PET-OMAD-S (machine-learned potential) predicts that Al4 W1 in Cm (-0.5% uniaxial strain along [001]) has a V/N of 16 Å3/atom. DFT-r2SCAN gives ZnAl2O4 spinel in Fd-3m (-1.2% biaxial strain in the (001) plane) (remark: doubtful) a hole eff. mass (directional harmonic avg.) of 0.949 m_e. DFT-PBEsol gives Co4 Dy1 Fe1 in P-6m2 (-0.5% biaxial strain in the (0001) plane) a density of states N(E) averaged over approximately EF ± 0.2 eV of 2.033 states/eV per atom, a spin polarisation near the Fermi level of -79.71 %, a maximum spin magnetic moment on a single atom of 4.600 μB, an E(ε) − E(0) of 0.399 meV atom⁻¹ and an average in-plane normal stress (+ tensile, − compressive) of -1.275 GPa. PBE+D3(BJ) predicts that Ga1 In1 Se2 in R3m has a V/N of 27 Å3/atom. DFT-PBEsol predicts that Al3 Cu3 Ni2 in P-6m2 has a density of states N(E) averaged over approximately EF ± 0.2 eV of 0.491 states/eV per atom. DFT-PBE predicts that C2 Cd2 Co3 Ni3 in P4mm has a density of states N(E) averaged over approximately EF ± 0.2 eV of 0.748 states/eV per atom, a spin polarisation near the Fermi level of 7.39 %, a maximum spin magnetic moment on a single atom of 0.224 μB and a total energy with respect to the Pmmm-ordered phase of 5.085 meV atom⁻¹. DFT-r2SCAN predicts that CoRu in Pm-3m has a density of states N(E) averaged over approximately EF ± 0.2 eV of 0.738 states/eV per atom, an average Fermi velocity of 4.442 10⁵ m/s, a spin polarisation near the Fermi level of -47.37 % and a maximum spin magnetic moment on a single atom of 2.312 μB. rev-vdW-DF2 gives A15 niobium-germanium (remark: doubtful: it includes the strain energy of another functional's geometry) a heat of formation of -0.3 eV atom⁻¹. GFN1-xTB (tight binding) gives SnSi3 in P3m1 (+1.2% uniaxial strain along [1-100]) a V/N of 24 Å3/atom. PET-OMat-S+D3(BJ) (machine-learned potential) predicts that Ga3Al3PAs5 in P3m1 (on the lattice of In3Al3PAs5) has a Voigt–Reuss–Hill shear modulus of 38.32 GPa, an isotropic Young's modulus in the Voigt–Reuss–Hill (VRH) scheme of 87.33 GPa, an elastic modulus C11 of 97.35 GPa, an elastic modulus C12 of 15.88 GPa, an elastic modulus C13 of 8.54 GPa and an elastic modulus C33 of 102.8 GPa. GW (G0W0@PBE) gives 3C-silicon carbide a calculated lowest direct band-gap energy E_dir of 5.596 eV. Experimentally, SiC (F-43m) has a smallest direct gap of 6.0 eV (3C, 298 K). DFT-PBEsol gives Al1 Bi2 Fe1 O6 in R3 (+1.5% uniaxial strain along [0001]) (remark: not the ground state) a lattice parameter a of 5.462 Å, a cell length c of 13.76 Å, a volumetric mass density of 8.362 g/cm³, an average nearest-neighbor distance ⟨dNN⟩ of 1.993 Å, a minimum first-shell distance around O of 1.884 Å and a maximum distance from O to its first-shell neighbors of 1.982 Å.